First-principles data

formula & space group & case & functional & elastic constant C$_{44}$ [GPa] & Hill-averaged Poisson ratio & v$_{L}$ (polycrystal) [km/s] & transverse wave speed c$_{T}$ in a polycrystalline solid [km/s] & Debye characteristic temperature from elastic data [K] \\
\hline
LaY & P-6m2, No. 187 & - & PET-OMat-S (machine-learned potential) & 13.96 & 0.298 & 2.996 & 1.608 & 163.1 \\
Mg$_{2}$NBr & R-3m, No. 166 & - & PET-OMat-S+D3(BJ) (machine-learned potential) & 33.31 & 0.223 & 6.337 & 3.783 & 506.1 \\
BaSrPdAg & F-43m & - & HISS & 9.27 & 0.322 & 2.778 & 1.425 & 151.8 \\
AlVTiN & P-6m2, No. 187 & - & PET-MAD-S 1.6 (machine-learned potential) & 128.3 & 0.205 & 7.952 & 4.842 & 689.4 \\
Cu$_{2}$LiSi & Fm-3m, No. 225 & under 15 GPa pressure & PBEsol & 144.2 & 0.304 & 6.753 & 3.586 & 546.7 \\
SrCa2NSb & P4/mmm & - & PET-OMAD-S+D3(BJ) (machine-learned potential) & 45.29 & 0.163 & 5.466 & 3.467 & 400.4 \\
AlAu$_{5}$In & P4/mmm, No. 123 & - & PET-OMat-S (machine-learned potential) & 26.87 & 0.422 & 3.014 & 1.106 & 140.4 \\
Zn$_{3}$Ca$_{2}$O$_{5}$ & R3m, No. 160 & - & MACE-MPA-0 (machine-learned potential) & 8.37 & 0.404 & 5.432 & 2.185 & 301.2 \\